HfTi2CrN4 in Cm, #8 by PBEsol → mean distance from N to its 6 nearest neighbours 2.130 Å